Calculations on ReW$_{2}$Ta$_{2}$ (space group No. 139) with r2SCAN yield a mass per unit volume of 18.56 g/cm³, an E$_{compound}$ − E$_{competing}$ phases of -21 meV/atom, a cohesive energy per atom of 8.17 eV per atom and a DOS at E$_{F}$ of 0.24 per eV per atom.

Calculations on Hf3Nb2Al3N (space group P63/mcm) with PBEsol yield a mass per unit volume of 9.22 g/cm³, an E$_{compound}$ − E$_{competing}$ phases of 6 meV/atom and a DOS at E$_{F}$ of 0.67 per eV per atom.

Calculations on NiZnAs (space group F-43m) with PBEsol yield a mass per unit volume of 7.54 g/cm³, an E$_{compound}$ − E$_{competing}$ phases of 17 meV/atom and a DOS at E$_{F}$ of 0.38 per eV per atom.

With r2SCAN, we obtain for SnGa$_{2}$BeP$_{4}$ (space group No. 82) a mass per unit volume of 4.04 g/cm³, an E$_{compound}$ − E$_{competing}$ phases of 5 meV/atom and a cohesive energy per atom of 3.69 eV per atom.

With r2SCAN, we obtain for CuCo$_{3}$Si$_{8}$ (space group No. 221) a mass per unit volume of 5.03 g/cm³, an E$_{compound}$ − E$_{competing}$ phases of 12 meV/atom, a cohesive energy per atom of 4.92 eV per atom and a DOS at E$_{F}$ of 0.17 per eV per atom.

With r2SCAN, we obtain for Co$_{11}$W$_{2}$Ta$_{2}$Sc$_{4}$ (space group No. 166) a mass per unit volume of 9.90 g/cm³, an E$_{compound}$ − E$_{competing}$ phases of 39 meV/atom, a cohesive energy per atom of 5.44 eV per atom and a DOS at E$_{F}$ of 0.78 per eV per atom.

Calculations on Co$_{3}$La$_{2}$Si$_{5}$ (space group No. 72) with r2SCAN yield a mass per unit volume of 6.12 g/cm³, an E$_{compound}$ − E$_{competing}$ phases of 40 meV/atom, a cohesive energy per atom of 5.16 eV per atom and a DOS at E$_{F}$ of 0.52 per eV per atom.

With r2SCAN, we obtain for Ta$_{4}$CuNa$_{3}$O$_{12}$ (space group No. 146) a mass per unit volume of 7.53 g/cm³, an E$_{compound}$ − E$_{competing}$ phases of 45 meV/atom and a cohesive energy per atom of 6.37 eV per atom.

With r2SCAN, we obtain for BePtTi$_{2}$ (space group No. 59) a mass per unit volume of 8.69 g/cm³, a cohesive energy per atom of 5.28 eV per atom and a DOS at E$_{F}$ of 0.60 per eV per atom.

Calculations on D022 ZrAl3 (space group I4/mmm) with r2SCAN yield a mass per unit volume of 4.09 g/cm³, an E$_{compound}$ − E$_{competing}$ phases of 32 meV/atom, a cohesive energy per atom of 4.61 eV per atom and a DOS at E$_{F}$ of 0.31 per eV per atom. As measured, ZrAl3 (tetragonal, I4/mmm) has a density of 4.1 g/cm³.

With r2SCAN, we obtain for Hf$_{2}$Te (space group No. 12) a mass per unit volume of 11.15 g/cm³, an E$_{compound}$ − E$_{competing}$ phases of 18 meV/atom, a cohesive energy per atom of 5.56 eV per atom and a DOS at E$_{F}$ of 0.59 per eV per atom.

Calculations on ZrTa3Re4 (space group Im-3m) with r2SCAN yield a mass per unit volume of 17.29 g/cm³, a cohesive energy per atom of 7.90 eV per atom and a DOS at E$_{F}$ of 0.598 per eV per atom.